- tetragonal BiGa₂Sn₂(100) surface in P4/mbm, d_slab = 4.3 Å: r2SCAN meta-GGA E_surf 0.36 J/m2
- tetragonal Co₃Mn₄Ni in I4/mmm: MEAM (force field) c11 272.1 GPa, c12 69.58 GPa, c13 167.0 GPa, c33 187.0 GPa, c44 92.85 GPa
- Rh5Ge2Si in Pbam, (100) surface, 8.1 Å film: PET-OMat-S (machine-learned potential) E_surf 1.55 J/m2
- tetragonal Sn₉SrY₂ in P4/mmm, hafnium substitutional on yttrium (HfY), site fraction 1/4: DFT (PBEsol) density of electronic states g(E) within roughly 0.4 eV on either side of the Fermi level 0.502 states/eV per atom
- CaRu2CP in Cmcm, (100) surface, 5.7 Å film: DFT (PBEsol) density of electronic states g(E) within roughly 0.2 eV on either side of the Fermi level 0.705 states/eV per atom
- monoclinic As₄GaIn₃ in Pm, sulfur substitutional on arsenic (SAs) (site 4 of 4), site fraction 1/16: r2SCAN meta-GGA a-axis lattice constant 6.930 Å, b lattice parameter 4.250 Å, cell parameter along the c axis 7.361 Å, avg. dopant–NN distance (4 neighbors) 2.621 Å, relative change in volume per atom 0.407 %
- tetragonal Ge₃RhSr(100) surface in I4mm, d_slab = 6.6 Å: HISS density of electronic states g(E) within roughly 0.2 eV on either side of the Fermi level 0.349 states/eV per atom
- TiPtS4 in P-3m1, neutral Pt vacancy, 24-atom cell, from the pure elements: MACE-MPA-0 (machine-learned potential) (remark: doubtful: it includes the strain energy of another functional's geometry) formation enthalpy 3.40 eV
- tetragonal B₂CLaPt₂ in I4/mmm, nitrogen substitutional on carbon (NC), site fraction 1/5: SOGGA (remark: doubtful: it includes the strain energy of another functional's geometry) ΔE_sub -2.13 eV
- Zr2Ti3C5 in R-3m, neutral Ti vacancy (site 2 of 2), 40-atom cell: DFT (PBEsol) density of electronic states g(E) within roughly 0.4 eV on either side of the Fermi level 0.265 states/eV per atom
- rhombohedral Al₃Co₄Ni in R3m: PET-OMat-S (machine-learned potential) volume 12.2 A^3/atom
- MgCN2 in Pnma, P substituting for N (site 2 of 2), 1 in 16: PBE0 calculated largest spacing between adjacent energy levels near the Fermi level 4.669 eV, calculated HOMO-LUMO energy gap ΔEHL 4.669 eV
- hexagonal Al₃Sb₃Ti₁₀ in P6̄2m, cadmium substitutional on antimony (CdSb), site fraction 1/6: DFT (PBEsol) ΔE_sub 2.10 eV
- YAgSSe in P21, (100) surface, 12.5 Å film: N12-SX calculated band gap 2.48 eV
- Ca2SnO4 in Pbam, Zn substituting for Ca, 1 in 8: HSE06 hybrid DFT calculated largest spacing between adjacent energy levels near the Fermi level 4.201 eV, calculated HOMO-LUMO energy gap ΔEHL 4.201 eV; vs experimental value: undoped Ca2SnO4 (Pbam): band gap = 5.05 eV
- Sc3Cu4Si4 in C2/m, Pb substituting for Si (3-fold site), 1 in 12: HSE06 hybrid DFT ΔE_sub 1.58 eV
- trigonal S₈TiVZr₂ in P3̄m1, arsenic substitutional on sulfur (As_S) (site 1 of 4), site fraction 1/24: DFT-LDA (remark: doubtful: the moment doesn't fit the electron count, so bands are partly filled on this k-mesh) net spin magnetisation per cell 3.14 μB, maximum atom-resolved spin moment 1.115 μB
- triclinic Ca₂Cl₂NiO₁₀Te₄ in P1̄: r2SCAN meta-GGA maximum atom-resolved spin moment 1.644 μB
- monoclinic RhV₄ in C2/m: r2SCAN meta-GGA a-axis lattice constant 12.00 Å, b lattice parameter 4.159 Å, cell parameter along the c axis 2.671 Å, ρ 7.702 g/cm^3, ⟨dNN⟩ 2.498 Å, angle β between the conventional lattice vectors a and c 97.21 °
- ilmenite-type Cl₃MnNa(101̄1) surface, d_slab = 10.8 Å: HSE06 hybrid DFT ⟨dNN⟩ 2.513 Å, film thickness measured between the outermost atomic centers 10.52 Å, shortest nearest-neighbor distance 2.352 Å
- cubic CLa₆Sb₂(111) surface in Fm3̄m, d_slab = 5.8 Å: r2SCAN+D3(BJ) vacuum work function 2.74 eV
- RbSrCl2Br in P4/mbm: HSE06 hybrid DFT volume 36.1 A^3/atom
- tetragonal Cu₄Pt₅W(101) surface in P4/mmm, d_slab = 10.9 Å: HSE06 hybrid DFT vacuum work function 4.99 eV
- tetragonal GeK₂MgS₄(100) surface in I4̄2m, d_slab = 11.4 Å: DFT-LDA E_vac − E_CBM 3.50 eV
- rhombohedral Ba₆NPd in R3̄, sulfur substitutional on nitrogen (SN), site fraction 1/4: HSEsol density of electronic states g(E) within roughly 0.4 eV on either side of the Fermi level 0.814 states/eV per atom
- orthorhombic Ge₆Ta₂W in C222, bismuth substitutional on germanium (BiGe) (next to 5 Ge, 2 Ta and 3 W), site fraction 1/24: HSEsol density of electronic states g(E) within roughly 0.4 eV on either side of the Fermi level 0.267 states/eV per atom
- orthorhombic S₂Si, vanadium substitutional on silicon, site fraction 1/12: GAM calculated HOMO-LUMO energy gap ΔEHL 0.545 eV
- SrSn2Te3 in Pmc21, (110) surface, 8.0 Å film: r2SCAN+rVV10 (remark: doubtful: it includes the strain energy of another functional's geometry) E_surf 0.43 J/m2
- cubic BaHgNaSb in F4̄3m, neutral vacant mercury site (VHg), supercell size: 32 atoms, reference: pure elements: HSE06 hybrid DFT (remark: doubtful: it includes the strain energy of another functional's geometry) formation enthalpy 0.22 eV
- monoclinic CaGa₄O₇ in C2/c, carbon substitutional on oxygen (CO) (site 2 of 4), dopant: C, 7.14%: evGW0@r2SCAN calculated largest spacing between adjacent energy levels near the Fermi level 4.468 eV, calculated HOMO-LUMO energy gap ΔEHL 4.468 eV
- cubic CuNiSe₈Zn₄ in F4̄3m: TM density of electronic states g(E) within roughly 0.4 eV on either side of the Fermi level 0.769 states/eV per atom
- LuAgTe2 in P-421m, (101) surface, 7.7 Å film: HSEsol E_vac − E_VBM 5.80 eV